Simulation summary

With GAM, we obtain for the (110) surface plane of Fe<sub>3</sub>Co<sub>2</sub>Ni<sub>3</sub> (P4mm) (3.4 Å thick film) a N(E) within ~0.2 eV of E<sub>F</sub> of 1.133 states/eV per atom, a spin polarization near E<sub>F</sub> of -81.70 % and a highest spin moment of any atom of 3.073 μB.